tetragonal PbTiO3 [P4mm], Ag substituting for Ti, 1 in 8 by r2SCAN+rVV10 → energy of substitution 11.81 eV
monoclinic Be<sub>2</sub>Zn<sub>3</sub>SSe<sub>4</sub> [Cm] by DD-r2SCANH → calculated largest energy gap near the Fermi level 3.824 eV, calculated energy gap between occupied and unoccupied states 3.824 eV
tetragonal K<sub>2</sub>SBr<sub>5</sub>Cl [I4mm] by HSE06 hybrid DFT → CBM effective mass 0.39 mₑ
orthorhombic Sc<sub>2</sub>CrSbO<sub>8</sub> [Cmmm], neutral antisite antimony on the scandium sublattice, 24-site supercell, all Δμ = 0 relative to the elemental phases by r2SCAN+rVV10 → formation enthalpy 3.58 eV